Relaxed structures from a DFT study of interstitial H in amorphous In-Sb oxide (In:Sb = 5:1)

They can include metastable forms and reference structures, such as a clean host or a free molecule. Learned potentials proposed many of the starting structures, and made any amorphous part.

A periodic cell (HIn50O100Sb10, charge +1), relaxed in r2SCAN:
161
Lattice="12.8033 0 0 0 12.8033 0 0 0 12.8033" pbc="T T T"
O 10.201 0.156 0.021
In 0.162 3.068 0.284
O 9.053 9.77 0.352
O 4.313 4.691 0.573
O 11.913 10.816 0.573
In 3.736 2.727 0.837
O 4.221 7.281 0.816
Sb 1.095 11.047 0.794
O 3.136 11.559 1.047
O 7.571 12.46 1.008
O 1.818 2.156 1.172
O 8.295 2.471 1.346
O 5.639 2.148 1.41
O 7.879 7.56 1.446
O 0.01 7.706 1.445
In 2.169 7.951 1.389
In 11.765 5.913 1.496
O 5.626 10.268 1.451
O 6.951 4.913 1.608
In 5.883 8.214 1.648
O 10.117 4.749 1.696
O 11.863 1.986 1.753
O 0.646 4.684 1.8
In 11.3 12.646 1.761
O 0.573 12.428 2.084
In 9.151 9.09 2.305
O 1.296 9.859 2.323
In 10.044 2.795 2.495
In 4.459 5.557 2.512
Sb 6.934 3.141 2.591
Sb 4.151 10.884 2.555
In 8.649 5.997 2.675
O 10.369 7.518 2.678
O 3.861 9.013 2.896
O 9.776 0.386 3.02
In 1.016 1.652 3.016
O 2.534 6.634 3.04
In 7.551 12.557 3.044
H 4.044 1.242 3.085
O 3.007 4.095 3.289
O 7.928 10.344 3.277
O 5.646 6.992 3.412
In 12.195 8.316 3.44
O 5.359 12.136 3.418
O 5.518 4.021 3.563
Sb 1.328 5.076 3.591
O 8.327 4.14 3.687
O 3.403 1.424 3.796
O 7.158 1.683 3.817
O 12.475 6.126 3.864
O 11.618 10.301 3.979
O 2.922 11.402 3.999
In 0.824 11.112 4.067
O 0.57 3.357 4.192
O 0.327 0.405 4.48
O 10.43 2.707 4.575
O 8.273 7.157 4.576
In 3.202 7.998 4.676
O 1.11 8.504 4.727
In 4.184 3.162 4.83
In 9.835 0.678 5.083
O 8.007 12.269 5.191
In 4.168 12.667 5.17
In 7.46 10.291 5.285
O 1.712 5.529 5.498
In 6.295 6.692 5.471
O 11.079 8.025 5.562
In 8.392 3.62 5.732
In 11.918 3.595 5.663
O 4.279 6.706 5.935
O 6.083 8.942 5.941
In 0.252 7.048 6.044
O 6.483 4.443 6.137
In 11.264 10.213 6.121
O 5.296 1.842 6.213
O 9.702 5.356 6.212
Sb 9.317 7.376 6.237
O 3.4 9.402 6.247
O 0.536 11.075 6.227
O 5.594 11.516 6.264
O 10.999 12.372 6.341
In 0.636 0.442 6.502
O 8.709 1.749 6.459
O 8.956 9.345 6.501
O 2.742 0.359 6.588
O 3.763 4.05 6.668
In 7.077 0.536 6.864
O 0.553 2.576 6.891
O 12.328 5.322 6.97
O 7.647 6.937 7.186
In 1.735 4.271 7.324
Sb 5.019 9.898 7.317
O 10.83 3.347 7.526
O 0.423 8.489 7.524
In 1.823 10.066 7.463
Sb 5.455 3.47 7.595
Sb 10.615 5.208 8.036
In 3.943 6.489 8.002
O 10.323 7.178 8.04
O 7.09 2.725 8.23
O 10.733 10.241 8.248
O 8.466 11.998 8.185
In 3.882 0.334 8.302
O 3.632 10.939 8.276
O 4.835 8.286 8.448
In 10.496 12.471 8.381
O 12.641 0.42 8.457
O 2.042 5.958 8.491
O 5.887 0.303 8.559
O 5.544 5.209 8.618
In 8.565 9.786 8.736
O 4.192 2.501 8.752
O 6.39 10.238 8.793
In 12.255 2.502 8.899
O 8.945 4.764 9.017
In 7.396 6.206 9.196
In 12.016 8.81 9.161
O 10.287 1.667 9.336
O 1.185 3.489 9.433
O 0.961 10.325 9.492
O 11.606 5.128 9.698
O 2.546 0.456 9.904
In 8.281 2.851 9.887
O 7.893 8.104 9.905
In 7.123 12.225 9.883
In 0.604 12.34 10.186
In 2.925 2.629 10.354
In 5.462 8.885 10.419
In 0.966 5.53 10.461
O 0.459 7.637 10.497
O 11.183 12.257 10.479
O 3.657 7.545 10.604
In 2.24 9.077 10.688
O 8.37 10.777 10.785
O 8.425 0.891 10.928
O 10.977 9.201 10.943
O 2.901 4.644 11.03
O 3.927 10.283 11.069
Sb 10.448 1.245 11.26
O 12.344 1.823 11.313
O 6.776 2.995 11.403
O 8.351 5.807 11.418
O 5.619 6.094 11.359
In 10.389 5.094 11.49
O 9.78 3.081 11.553
In 3.704 12.296 11.674
O 5.902 12.366 11.655
O 3.821 1.616 11.929
In 10.252 10.931 11.862
Sb 3.785 6.119 12.004
In 8.546 7.884 12.033
O 1.462 12.112 12.04
O 12.412 4.826 12.168
O 6.539 8.811 12.21
In 12.237 8.251 12.293
In 6.791 4.763 12.39
O 1.979 6.576 12.535
O 10.573 6.941 12.544
O 1.398 9.36 12.585
In 7.044 1.31 12.662
In 7.047 10.807 12.713

A periodic cell (HIn50O100Sb10, charge +1), relaxed in HSE06:
161
Lattice="12.8033 0 0 0 12.8033 0 0 0 12.8033" pbc="T T T"
In 0.148 3.08 0.27
O 9.031 9.735 0.298
O 11.879 10.838 0.571
O 4.175 4.663 0.672
Sb 1.055 11.054 0.775
In 3.719 2.665 0.91
O 4.179 7.263 0.856
O 3.115 11.532 1.011
O 7.546 12.405 0.988
O 1.774 2.188 1.221
O 5.661 2.15 1.363
O 8.314 2.416 1.397
O 7.824 7.532 1.436
O 12.76 7.706 1.444
In 2.119 7.947 1.416
O 5.579 10.189 1.369
In 11.752 5.896 1.466
O 6.992 4.853 1.615
O 11.815 1.992 1.729
In 5.842 8.161 1.674
In 11.247 12.64 1.718
O 0.624 4.685 1.833
O 10.113 4.77 1.791
O 0.515 12.427 2.063
In 9.104 9.057 2.237
O 1.288 9.867 2.291
In 10.034 2.82 2.531
Sb 4.135 10.843 2.495
Sb 6.927 3.099 2.596
In 4.393 5.527 2.575
In 8.614 5.973 2.701
O 10.326 7.527 2.672
O 3.848 9.002 2.909
O 9.763 0.303 3.031
In 0.848 1.695 2.983
In 7.56 12.502 3.024
O 2.502 6.63 3.061
H 4.559 1.3 3.198
O 7.947 10.306 3.277
O 2.976 4.093 3.423
O 5.63 6.949 3.425
In 12.148 8.301 3.443
O 5.397 11.948 3.423
O 5.502 3.983 3.532
Sb 1.302 5.082 3.621
O 8.309 4.066 3.727
O 3.786 1.419 3.774
O 7.03 1.594 3.767
O 12.473 6.15 3.881
O 2.896 11.415 3.904
O 11.656 10.285 4.014
In 0.818 11.122 4.042
O 0.504 3.383 4.195
O 0.436 0.414 4.486
O 10.495 2.616 4.558
O 8.262 7.11 4.596
In 3.161 8.028 4.689
O 1.09 8.505 4.716
In 4.245 3.159 4.899
In 9.815 0.658 5.085
In 4.139 12.574 5.102
O 8.003 12.238 5.184
In 7.498 10.261 5.277
O 1.688 5.548 5.517
In 6.27 6.716 5.486
O 11.057 8.017 5.551
In 11.89 3.566 5.688
In 8.295 3.664 5.806
O 4.258 6.786 5.961
In 0.224 7.055 6.025
O 6.092 8.987 5.99
O 6.416 4.532 6.122
In 11.316 10.216 6.125
Sb 9.318 7.358 6.24
O 3.412 9.506 6.19
O 0.588 11.115 6.221
O 5.397 1.972 6.333
O 9.674 5.325 6.251
O 5.581 11.582 6.288
O 10.979 12.353 6.33
O 8.651 1.767 6.4
In 0.744 0.467 6.497
O 2.843 0.485 6.545
O 8.949 9.31 6.509
O 3.764 4.072 6.722
In 7.064 0.516 6.812
O 0.568 2.584 6.884
O 12.318 5.321 6.944
O 7.652 6.932 7.182
In 1.731 4.292 7.311
Sb 5.003 9.956 7.314
O 0.422 8.509 7.49
In 1.843 10.071 7.455
O 10.859 3.352 7.564
Sb 5.471 3.544 7.641
Sb 10.655 5.215 8.039
In 3.934 6.52 8.01
O 10.349 7.162 8
O 7.191 2.996 8.231
O 10.763 10.227 8.22
O 3.635 11.037 8.221
O 8.489 11.964 8.175
In 3.958 0.411 8.279
O 12.695 0.397 8.429
In 10.523 12.439 8.37
O 2.057 5.946 8.51
O 4.643 8.394 8.467
O 5.97 0.4 8.568
O 5.561 5.305 8.624
In 8.569 9.786 8.719
O 4.278 2.558 8.839
O 6.368 10.223 8.793
In 12.291 2.461 8.879
O 9.059 4.813 9.119
In 12.049 8.826 9.15
In 7.468 6.207 9.176
O 10.333 1.628 9.311
O 1.194 3.471 9.418
O 1 10.301 9.47
O 11.662 5.188 9.686
O 2.587 0.47 9.87
In 8.286 2.858 9.922
O 8.054 8.074 9.857
In 7.155 12.232 9.867
In 0.654 12.308 10.144
In 2.928 2.645 10.37
In 0.955 5.522 10.433
In 5.346 8.947 10.412
O 0.463 7.625 10.484
O 11.221 12.254 10.464
O 3.65 7.537 10.686
In 2.208 9.036 10.721
O 8.387 10.788 10.762
O 8.449 0.898 10.898
O 11.052 9.234 10.931
O 3.847 10.312 11.041
O 2.821 4.638 11.096
Sb 10.473 1.237 11.224
O 12.34 1.84 11.323
O 6.812 2.964 11.444
In 10.369 5.108 11.409
O 8.303 5.797 11.424
O 5.533 5.989 11.446
O 9.807 3.077 11.504
O 5.899 12.348 11.619
In 3.688 12.312 11.658
In 10.256 10.922 11.832
O 3.739 1.611 11.969
In 8.514 7.868 11.989
O 1.436 12.11 12.025
Sb 3.73 6.089 12.079
O 6.531 8.803 12.096
O 12.359 4.83 12.194
In 12.227 8.211 12.274
In 6.786 4.735 12.41
O 10.543 6.93 12.493
O 1.938 6.605 12.569
O 1.337 9.366 12.58
In 7.082 1.278 12.67
In 7.024 10.774 12.668
O 10.187 0.155 12.775

A periodic cell (HIn50O100Sb10, charge +1), relaxed in r2SCAN:
161
Lattice="12.8033 0 0 0 12.8033 0 0 0 12.8033" pbc="T T T"
O 10.269 0.126 0.047
O 9.052 9.735 0.323
In 0.17 3.104 0.361
O 4.294 4.592 0.578
O 12.011 10.745 0.577
Sb 1.205 11.045 0.72
O 4.229 7.22 0.899
In 3.768 2.589 1.003
O 3.149 11.823 0.989
O 7.575 12.361 0.973
O 1.794 2.182 1.248
O 5.336 10.191 1.232
In 2.105 7.786 1.29
O 5.699 1.976 1.406
O 8.341 2.349 1.415
O 7.81 7.521 1.434
In 11.675 5.992 1.458
O 12.778 7.822 1.494
O 6.958 4.766 1.617
O 11.869 1.96 1.76
O 0.588 4.826 1.82
O 10.07 4.779 1.774
In 5.853 8.242 1.829
In 11.415 12.63 1.779
O 2.051 9.807 2.103
O 0.65 12.227 2.182
In 9.102 9.028 2.251
Sb 3.919 10.751 2.447
In 10.089 2.818 2.499
In 4.488 5.489 2.506
H 5.156 0.217 2.628
Sb 6.941 3.004 2.634
In 8.502 5.944 2.724
O 10.319 7.479 2.678
O 9.853 0.243 3.038
In 7.741 12.463 2.994
O 2.543 6.714 3.072
In 1.218 1.635 3.165
O 7.753 10.22 3.177
O 5.254 12.205 3.163
O 2.968 4.17 3.283
O 5.831 6.768 3.403
O 4.41 9.115 3.355
O 5.436 3.824 3.493
In 12.084 8.278 3.519
Sb 1.311 5.147 3.611
O 3.275 1.463 3.822
O 7.145 1.503 3.818
O 8.269 4.056 3.75
O 12.466 6.179 3.971
O 11.632 10.309 3.97
O 2.884 11.385 3.991
O 0.56 3.415 4.18
In 0.817 11.076 4.151
O 0.241 0.403 4.482
O 10.438 2.681 4.575
O 8.271 7.188 4.598
In 3.177 8.05 4.713
O 1.089 8.647 4.663
In 4.062 3.099 4.817
In 9.869 0.668 5.077
O 8.08 12.136 5.142
In 4.055 12.753 5.072
In 7.435 10.191 5.228
O 1.739 5.61 5.514
In 6.285 6.656 5.511
O 11.079 8.05 5.58
In 11.914 3.609 5.652
In 8.371 3.61 5.827
O 4.27 6.758 5.952
O 6.085 8.931 6.041
O 6.453 4.476 6.083
In 0.277 7.09 6.065
In 11.242 10.237 6.147
O 5.529 11.563 6.123
O 5.301 1.869 6.23
O 9.697 5.356 6.221
Sb 9.315 7.376 6.255
O 3.353 9.46 6.269
O 0.505 11.111 6.277
O 8.666 1.688 6.424
O 10.997 12.384 6.37
In 0.606 0.485 6.504
O 8.954 9.339 6.493
O 2.701 0.372 6.597
In 7.036 0.45 6.729
O 3.743 4.057 6.656
O 0.55 2.616 6.891
O 12.336 5.338 6.96
O 7.659 6.912 7.204
In 1.731 4.311 7.34
Sb 4.984 9.969 7.3
O 10.813 3.351 7.51
O 0.433 8.531 7.519
In 1.824 10.142 7.505
Sb 5.455 3.506 7.561
Sb 10.64 5.216 8.034
In 3.926 6.538 8.011
O 10.352 7.185 8.041
O 7.17 2.922 8.174
O 8.47 11.984 8.16
In 3.913 0.424 8.259
O 10.727 10.247 8.253
O 3.651 11.049 8.264
In 10.481 12.496 8.401
O 5.939 0.363 8.498
O 12.623 0.467 8.461
O 2.016 6.022 8.487
O 4.666 8.4 8.479
O 5.534 5.267 8.579
In 8.558 9.79 8.727
O 4.251 2.546 8.778
O 6.376 10.267 8.759
In 12.261 2.55 8.921
O 9.016 4.795 9.092
In 7.4 6.179 9.213
In 12.01 8.816 9.159
O 10.292 1.703 9.36
O 1.216 3.51 9.434
O 0.959 10.348 9.493
O 11.658 5.093 9.68
In 7.13 12.242 9.839
O 2.574 0.504 9.882
In 8.314 2.827 9.871
O 7.909 8.089 9.871
In 0.618 12.38 10.154
In 2.961 2.66 10.383
In 5.426 8.935 10.403
In 0.996 5.55 10.482
O 0.44 7.656 10.514
O 11.182 12.272 10.479
In 2.245 9.054 10.645
O 3.701 7.548 10.693
O 8.342 10.776 10.767
O 8.471 0.859 10.94
O 2.982 4.692 10.923
O 10.929 9.232 10.915
O 3.886 10.321 11.046
Sb 10.482 1.256 11.29
O 12.363 1.849 11.321
O 6.819 2.949 11.39
In 10.405 5.094 11.444
O 8.373 5.801 11.448
O 5.671 6.037 11.387
O 9.784 3.079 11.595
In 3.714 12.352 11.639
O 5.91 12.383 11.606
In 10.207 10.956 11.851
O 3.805 1.65 11.975
Sb 3.847 6.06 12.025
In 8.506 7.878 12.004
O 1.436 12.17 12.005
O 12.403 4.82 12.179
O 6.534 8.795 12.15
In 12.186 8.371 12.307
In 6.84 4.702 12.403
O 1.992 6.466 12.489
O 10.599 6.954 12.531
O 1.361 9.35 12.507
In 7.091 1.26 12.646
In 6.951 10.766 12.673

A periodic cell (HIn50O100Sb10, charge +1), relaxed in HSE06:
161
Lattice="12.8033 0 0 0 12.8033 0 0 0 12.8033" pbc="T T T"
O 9.011 9.644 0.261
In 0.316 3.271 0.552
O 4.122 4.602 0.619
O 12.019 10.852 0.613
Sb 1.198 11.063 0.741
In 3.841 2.566 0.947
O 4.209 7.202 0.924
O 7.621 12.316 0.942
O 3.16 11.803 0.992
O 5.757 1.933 1.27
In 2.109 7.785 1.317
O 5.333 10.158 1.274
O 1.878 2.25 1.381
O 8.385 2.316 1.425
O 7.751 7.5 1.457
O 6.951 4.675 1.561
O 0.023 7.899 1.575
O 11.833 2.051 1.661
In 11.453 12.735 1.705
O 0.567 4.955 1.844
In 11.584 6.108 1.78
In 5.801 8.207 1.86
O 10.013 4.835 2.002
O 2.06 9.823 2.106
In 9.047 9.009 2.203
O 0.677 12.291 2.181
In 10.093 2.835 2.53
In 4.383 5.46 2.519
Sb 3.9 10.736 2.456
Sb 6.92 2.931 2.574
H 5.181 0.155 2.658
O 10.366 7.646 2.747
In 8.308 5.883 2.761
O 9.905 0.229 3.03
In 7.807 12.435 2.962
O 2.53 6.717 3.098
O 7.788 10.225 3.189
O 5.229 12.139 3.178
In 1.343 1.764 3.3
O 5.314 3.689 3.288
O 5.837 6.66 3.368
O 4.369 9.089 3.358
O 2.905 4.2 3.463
In 12.142 8.409 3.55
O 7.033 1.413 3.723
Sb 1.272 5.208 3.674
O 8.127 3.98 3.786
O 3.335 1.484 3.929
O 12.432 6.243 3.944
O 2.884 11.377 4.008
O 11.739 10.371 4.087
O 0.432 3.504 4.152
In 0.81 11.273 4.154
O 0.304 0.529 4.53
O 10.432 2.635 4.579
O 8.243 7.144 4.566
In 3.129 8.083 4.737
O 1.082 8.58 4.764
In 4.169 3.125 4.868
In 9.885 0.627 5.081
O 8.074 12.129 5.119
In 4.071 12.725 5.089
In 7.475 10.183 5.231
In 6.224 6.671 5.475
O 1.656 5.659 5.559
O 11.03 8.045 5.573
In 11.827 3.614 5.686
In 8.234 3.604 5.868
O 4.226 6.767 5.923
O 6.293 4.466 6.003
O 6.05 8.965 5.989
In 0.208 7.129 6.124
O 9.623 5.291 6.246
Sb 9.282 7.34 6.214
In 11.426 10.168 6.242
O 5.525 11.582 6.158
O 5.355 1.905 6.28
O 3.333 9.465 6.307
O 0.612 11.213 6.282
O 10.961 12.278 6.345
O 8.632 1.68 6.372
In 0.72 0.547 6.545
O 8.869 9.258 6.525
O 2.79 0.437 6.636
In 7.059 0.399 6.729
O 3.697 4.022 6.709
O 0.517 2.648 6.85
O 12.246 5.375 6.936
O 7.592 6.858 7.106
In 1.688 4.336 7.308
Sb 4.979 9.966 7.287
O 0.236 8.73 7.445
In 1.838 10.199 7.539
O 10.838 3.386 7.623
Sb 5.43 3.514 7.579
In 3.894 6.545 7.969
O 10.213 7.17 7.99
O 7.224 3.111 8.112
Sb 10.599 5.25 8.064
O 8.444 11.932 8.123
In 3.984 0.425 8.299
O 10.684 10.194 8.281
O 3.684 11.066 8.258
In 10.462 12.421 8.35
O 12.619 0.431 8.409
O 1.975 6.078 8.424
O 4.649 8.392 8.448
O 6.01 0.413 8.524
O 5.492 5.289 8.553
In 8.53 9.744 8.691
O 6.359 10.249 8.732
O 4.338 2.542 8.848
In 12.277 2.487 8.918
In 7.375 6.159 9.063
O 9 4.83 9.151
O 10.225 1.598 9.264
O 1.235 3.522 9.332
In 12.072 8.944 9.264
O 0.994 10.387 9.518
O 11.643 5.321 9.67
In 8.37 2.801 9.8
O 7.781 8.031 9.83
In 7.159 12.198 9.834
O 2.579 0.521 9.854
In 0.586 12.475 10.19
In 2.934 2.69 10.342
In 1.029 5.547 10.407
In 5.416 8.936 10.352
O 11.123 12.155 10.414
O 0.541 7.689 10.471
O 3.74 7.565 10.732
In 2.28 9.082 10.699
O 8.352 10.704 10.726
O 8.481 0.821 10.908
O 3.009 4.732 10.871
O 12.4 1.624 11.016
O 10.988 9.133 11.029
O 3.91 10.344 11.025
Sb 10.501 1.17 11.177
O 6.947 2.953 11.361
O 9.908 3.026 11.48
In 10.564 5.041 11.488
O 5.682 5.989 11.473
O 8.553 5.851 11.611
In 3.695 12.36 11.625
O 5.913 12.381 11.589
O 3.715 1.656 11.942
O 12.621 4.514 11.892
In 10.216 10.885 11.858
Sb 3.844 6.059 12.038
In 8.349 7.89 11.956
O 1.465 12.135 11.999
O 6.465 8.825 12.122
In 12.308 8.205 12.32
In 6.984 4.703 12.351
O 1.999 6.509 12.484
O 1.352 9.372 12.53
In 7.186 1.234 12.606
O 10.922 6.722 12.667
In 6.875 10.768 12.673
O 10.301 0.114 12.772

A periodic cell (HIn50O100Sb10, charge +1), relaxed in r2SCAN:
161
Lattice="12.8033 0 0 0 12.8033 0 0 0 12.8033" pbc="T T T"
O 10.273 0.07 0.013
In 0.108 3.067 0.315
O 9.059 9.783 0.341
O 12.014 10.502 0.324
O 4.38 4.587 0.563
Sb 1.109 10.976 0.747
O 4.269 7.189 0.838
In 3.6 2.718 0.974
O 3.126 11.572 1.027
O 7.587 12.456 1.018
O 1.703 2.084 1.188
O 8.213 2.501 1.402
In 11.725 5.936 1.418
O 0.03 7.688 1.416
In 2.184 7.882 1.351
O 5.63 10.278 1.421
O 7.88 7.567 1.462
O 5.523 1.967 1.58
O 11.733 2.056 1.716
O 10.065 4.801 1.749
O 6.908 4.898 1.681
In 5.885 8.226 1.664
O 0.596 4.715 1.778
In 11.293 12.789 1.81
O 0.482 12.355 1.992
H 5.37 1.206 2.185
In 9.174 9.108 2.289
O 1.288 9.833 2.316
In 10.013 2.872 2.547
In 4.483 5.553 2.495
Sb 4.152 10.904 2.518
Sb 6.95 3.18 2.735
In 8.638 6.045 2.734
O 10.378 7.536 2.674
O 3.902 9.023 2.872
O 2.539 6.642 3.046
O 9.738 0.409 3.053
In 1.228 1.595 3.139
O 2.975 4.095 3.139
In 7.593 12.515 3.06
O 7.912 10.323 3.27
O 5.347 12.227 3.302
O 5.66 6.982 3.43
In 12.22 8.303 3.408
O 5.458 3.987 3.614
Sb 1.307 5.079 3.555
O 3.267 1.477 3.811
O 7.13 1.641 3.843
O 8.321 4.162 3.779
O 12.477 6.138 3.891
O 11.59 10.275 3.956
In 0.813 11.061 4.043
O 2.913 11.399 3.952
O 0.556 3.352 4.147
O 0.252 0.347 4.427
O 10.413 2.729 4.623
O 8.273 7.179 4.601
In 3.217 8.031 4.655
O 1.117 8.52 4.716
In 4.022 3.115 4.798
In 4.105 12.77 5.048
In 9.833 0.701 5.115
O 8.03 12.24 5.194
In 7.473 10.267 5.285
O 1.719 5.482 5.47
In 6.284 6.691 5.499
O 11.085 8.023 5.576
In 11.948 3.613 5.654
In 8.419 3.645 5.864
O 6.068 8.968 5.948
O 4.263 6.75 5.951
In 0.279 7.044 6.021
O 6.513 4.499 6.144
In 11.261 10.212 6.103
O 5.311 1.889 6.223
O 9.715 5.375 6.242
O 3.386 9.458 6.206
O 0.525 11.056 6.203
O 5.539 11.586 6.197
Sb 9.328 7.388 6.255
O 11.018 12.389 6.339
In 0.615 0.425 6.462
O 8.674 1.73 6.491
O 8.962 9.35 6.508
O 2.716 0.363 6.564
O 3.757 4.071 6.63
In 7.025 0.512 6.807
O 0.561 2.571 6.872
O 12.35 5.329 6.967
O 7.659 6.954 7.205
Sb 4.99 9.964 7.285
In 1.752 4.268 7.353
O 10.838 3.366 7.53
O 0.459 8.457 7.531
In 1.818 10.072 7.457
Sb 5.447 3.503 7.56
Sb 10.657 5.231 8.048
In 3.92 6.543 8.017
O 10.341 7.197 8.06
O 7.115 2.866 8.246
O 10.758 10.239 8.225
O 8.478 11.988 8.179
In 3.886 0.378 8.251
O 3.617 10.997 8.252
O 12.665 0.412 8.443
O 4.733 8.379 8.446
In 10.506 12.462 8.376
O 2.031 5.973 8.508
O 5.901 0.365 8.554
O 5.517 5.254 8.588
O 4.189 2.538 8.734
In 8.575 9.778 8.732
O 6.395 10.27 8.738
In 12.284 2.491 8.881
O 9.006 4.792 9.078
In 12.011 8.766 9.145
In 7.382 6.175 9.201
O 10.316 1.669 9.339
O 1.202 3.479 9.44
O 0.976 10.313 9.487
O 11.659 5.176 9.696
In 7.116 12.218 9.848
O 2.595 0.472 9.912
In 8.314 2.838 9.894
O 7.81 8.101 9.894
In 0.643 12.335 10.159
In 2.965 2.618 10.384
In 5.511 8.896 10.39
In 1 5.557 10.508
O 11.199 12.241 10.456
O 3.722 7.528 10.637
O 0.475 7.686 10.551
In 2.3 9.079 10.664
O 10.818 9.096 10.848
O 8.346 10.767 10.772
O 8.475 0.862 10.929
O 2.963 4.636 10.968
O 3.985 10.308 11.025
Sb 10.492 1.222 11.262
O 12.371 1.796 11.323
In 10.397 5.107 11.438
O 5.679 6.024 11.359
O 6.821 2.966 11.461
O 8.371 5.805 11.452
O 9.807 3.061 11.57
In 3.72 12.312 11.673
O 5.933 12.395 11.652
In 10.262 10.889 11.8
O 3.801 1.634 12.026
Sb 3.848 6.057 11.992
In 8.565 7.893 12.014
O 1.48 12.054 12.003
O 12.39 4.815 12.163
O 6.551 8.8 12.216
In 12.199 8.377 12.305
In 6.846 4.742 12.447
O 2.031 6.466 12.524
O 10.592 6.952 12.538
In 7.136 1.277 12.642
O 1.597 9.299 12.61
In 7.054 10.803 12.697

A periodic cell (HIn50O100Sb10, charge +1), relaxed in HSE06:
161
Lattice="12.8033 0 0 0 12.8033 0 0 0 12.8033" pbc="T T T"
O 12.143 10.33 0.109
O 9.056 9.721 0.303
In 0.222 3.321 0.561
O 4.155 4.519 0.62
Sb 1.133 10.921 0.73
O 4.261 7.081 0.85
In 3.675 2.559 0.9
O 7.661 12.363 0.992
O 3.117 11.57 1.073
In 2.181 7.699 1.238
O 5.582 10.219 1.331
O 1.738 2.212 1.369
O 8.259 2.414 1.45
O 0.106 7.698 1.382
O 5.571 1.779 1.462
O 7.866 7.539 1.465
O 11.591 2.263 1.601
O 6.837 4.686 1.589
In 5.86 8.177 1.585
In 11.315 0.217 1.805
In 11.498 6.179 1.808
O 0.476 4.949 1.862
O 0.399 12.308 1.899
H 5.425 1.021 2.069
O 9.88 4.988 2.067
In 9.092 9.09 2.269
O 1.269 9.883 2.377
In 4.383 5.475 2.505
Sb 4.17 10.849 2.505
In 9.965 3.015 2.633
Sb 6.889 3.012 2.693
O 10.573 7.894 2.704
In 8.14 5.966 2.821
O 4.075 8.991 2.987
In 7.635 12.437 3.038
O 9.755 0.37 3.079
O 2.551 6.672 3.052
O 5.887 6.716 3.302
In 12.425 8.618 3.285
O 7.846 10.275 3.281
O 5.363 12.152 3.261
In 1.448 1.948 3.388
O 5.3 3.784 3.389
O 2.822 4.133 3.43
Sb 1.231 5.232 3.66
O 7 1.493 3.802
O 8.11 4.042 3.846
O 3.418 1.533 3.889
O 12.455 6.355 3.902
In 0.838 11.325 3.983
O 2.954 11.364 3.954
O 11.724 10.433 4.08
O 0.335 3.556 4.156
O 0.392 0.556 4.415
O 8.246 7.192 4.603
O 10.366 2.702 4.651
In 3.129 8.123 4.68
O 1.106 8.559 4.782
In 4.145 3.157 4.936
In 4.142 12.731 5.017
In 9.813 0.677 5.129
O 8.037 12.191 5.188
In 7.472 10.229 5.302
O 1.628 5.649 5.545
In 6.228 6.738 5.477
O 10.967 8.079 5.603
In 11.806 3.617 5.746
O 4.214 6.764 5.845
O 6 8.983 5.932
In 8.233 3.66 5.967
In 0.107 7.145 5.998
O 6.295 4.498 6.056
In 11.477 10.194 6.17
O 0.663 11.202 6.179
O 5.533 11.593 6.219
O 5.366 1.953 6.325
O 9.638 5.316 6.296
Sb 9.274 7.374 6.264
O 3.348 9.446 6.29
O 11.024 12.37 6.317
In 0.721 0.506 6.479
O 2.82 0.482 6.544
O 8.611 1.732 6.465
O 8.797 9.267 6.602
In 7.043 0.432 6.794
O 0.529 2.623 6.829
O 3.677 4.071 6.751
O 12.257 5.397 6.949
O 7.585 6.849 7.14
In 1.642 4.374 7.332
Sb 4.968 9.964 7.306
O 0.232 8.69 7.421
In 1.809 10.152 7.496
Sb 5.415 3.541 7.629
O 10.876 3.414 7.697
In 3.88 6.554 7.907
O 10.208 7.203 8.046
Sb 10.63 5.287 8.103
In 3.966 0.409 8.241
O 7.205 3.165 8.213
O 10.726 10.214 8.219
O 3.64 11.061 8.232
O 8.461 11.946 8.157
In 10.496 12.401 8.324
O 12.687 0.38 8.396
O 4.67 8.374 8.441
O 1.993 6.079 8.489
O 5.988 0.426 8.573
O 5.465 5.313 8.572
In 8.553 9.737 8.718
O 6.37 10.245 8.729
O 4.313 2.519 8.843
In 12.314 2.416 8.906
In 7.372 6.127 9.112
O 9.035 4.822 9.171
In 12.018 8.841 9.211
O 10.27 1.563 9.268
O 1.208 3.516 9.344
O 1.008 10.323 9.509
O 11.668 5.472 9.698
O 2.597 0.475 9.843
In 8.411 2.777 9.837
In 7.143 12.177 9.84
O 7.727 8.032 9.853
In 0.624 12.392 10.186
In 2.903 2.6 10.326
In 5.532 8.838 10.367
O 11.157 12.117 10.388
In 1.06 5.562 10.46
O 0.535 7.765 10.56
O 3.799 7.521 10.736
In 2.348 9.081 10.709
O 8.347 10.699 10.744
O 3.054 4.616 10.835
O 8.539 0.787 10.932
O 10.697 8.925 10.863
O 12.445 1.576 11.034
O 4.04 10.301 10.957
Sb 10.55 1.128 11.179
O 6.963 2.892 11.44
O 5.724 5.883 11.424
O 9.943 2.999 11.472
In 10.544 5.07 11.459
O 8.525 5.814 11.546
In 3.728 12.263 11.612
O 5.965 12.37 11.638
In 10.29 10.807 11.79
O 12.567 4.569 11.895
In 8.602 7.888 11.942
O 3.701 1.563 11.96
Sb 3.89 5.953 11.965
O 1.544 11.961 11.968
O 6.574 8.744 12.193
In 12.199 8.254 12.291
In 7.036 4.673 12.384
O 2.05 6.346 12.421
In 7.253 1.196 12.622
O 10.726 6.806 12.661
O 1.85 9.284 12.708
In 7.045 10.752 12.659
O 10.421 0.016 12.764
